alpha-alumina in R-3c, rhombohedral, nitrogen in an interstitial position, charge 0, spin 1/2, about C1 symmetry, nucleus: Al with 5 O at 1.83 to 2.08 Å and 1 N at 1.92 Å, 1.92 Å from the atom with the most spin by r²SCAN on HSE06 geometries → quadrupole coupling eQVzz/h of ²⁷Al -9.11 MHz, net spin on the atom (in its Voronoi cell) -0.003 electrons
wurtzite aluminum nitride in P63mc, hexagonal, nitrogen self-interstitial, charge 0, spin 1/2, about Cs symmetry, nucleus: Al with 4 N at 1.87 to 1.90 Å, 4.44 Å from the atom with the most spin, mean of 2 alike by DD-PBE0 on HSE06 geometries → quadrupole coupling eQVzz/h of ²⁷Al 2.38 MHz, net spin on the atom (in its Voronoi cell) 0.002 electrons